Simulation summary

According to TM, Ti3C2 (R-3m) has a V/N of 12.0 Å³ per atom.
According to r2SCAN, LaIr (R-3m) (remark: without LO-TO splitting) has a highest-frequency Γ mode without LO–TO splitting of 203 1/cm.
At the HSE06 level, Ti2TaSi2 (P4/mbm) shows a second-order elastic constant C33 of 224.4 GPa, a second-order elastic constant C44 of 135.7 GPa, a Poisson's ratio from the Hill-averaged bulk and shear moduli of 0.229, a longitudinal acoustic velocity (polycrystalline average) of 6.821 km s⁻¹, a polycrystalline shear wave velocity of 4.042 km s⁻¹ and a Debye temperature from elastic constants of 539.5 K.
According to HSE06, Ag6Ga (C2/m) has a theoretical VBM–CBM gap of 0.00 eV.